compound; method; remark; activation barrier with respect to the separately adsorbed reactants [eV]
reaction Ru(Cp)* + H* → Ru* + CpH* on Al/Ru-terminated RuAl(110); r2SCAN+rVV10//rev-vdW-DF2; "the same calculation in rev-vdW-DF2 missed its lab check; only an estimate, as no saddle converged; the slab's lower magnetic state isn't used"; 2.51
reaction Rh(EtCp)* + O* → Rh* + cyclo[C(CH2CH3)CH(O)CHCHCH]* on Rh(100); RPBE//rev-vdW-DF2; "the saddle is only one stage's, and another may be higher; DFT didn't follow the whole path"; 2.05